DFT results

niobium carbide (NbC) [P-6m2, no. 187]; DFT-LDA; lowest optical phonon frequency at Γ (imaginary shown as negative) 514.6 cm⁻¹
Cu7Si [Fm-3m], +0.5% uniaxial strain along [110]; r2SCAN+rVV10; electronic DOS in a window of about ±0.2 eV centered on the Fermi energy 0.256 states/eV per atom; strain energy 0.151 meV atom⁻¹; uniaxial tensile stress (negative in compression) 0.867 GPa
Cd7S4Te3 [R3m]; HSE06 hybrid DFT; calculated bandgap energy 0.64 eV
Mn5SbTe2 [I4/mmm]; rVV10; c13 28.07 GPa; c33 59.09 GPa; c44 21.31 GPa; largest atomic spin magnetic moment 2.283 μ_B; Poisson's ratio from the Hill-averaged bulk and shear moduli 0.255